PBEsol predicts that the (5 -1 1) free surface of cubic RuAl (ruthenium aluminide) (Pm-3m, No. 221) (unreconstructed, vicinal to Al-ended (100), lowest-energy edge termination in PBEsol at midway chemical potentials, whose least coordinated atom is Al with 6 neighbours, stoichiometric) (remark: not checked against measurements) has an electron work function of 3.8 eV.
RPBE on rescaled PBEsol geometries predicts that the (113) surface of CoSi2 (fluorite structure, unreconstructed, terrace ending in a whole Si-Co-Si layer, vicinal to (111), second lowest-energy edge termination in PBEsol at midway chemical potentials, whose least coordinated atom is Si with 5 neighbours, stoichiometric) (remark: not checked against measurements) has an electron work function of 4.8 eV.
PBEsol predicts that Cu(111) with a quarter monolayer of N (remark: the added element's arrangement is assumed) has an electron work function of 5.9 eV.
As measured, NiSi (Pnma) has a work function of 4.82 eV. r²SCAN+rVV10//rev-vdW-DF2 predicts that the (101) facet of orthorhombic NiSi (nickel monosilicide) (Pnma, No. 62) (outer planes as cut: Si/Ni/Ni/Ni2 at depths of 0.0/0.1/0.2/1.6 Å, axes: 5.2 × 3.4 × 5.6 Å) (remark: not checked against measurements) has an electron work function of 4.7 eV.